Computed values

DFT-PBEsol predicts that neutral V_Ge (4-fold site) in Ge₂SiC (R3m) (cell size N_atoms = 28) (remark: doubtful: the average over energy may be far from the value at the Fermi level itself, and can even change the other way) has a density of states within about 0.4 eV of the Fermi energy of 0.137 states/eV per atom.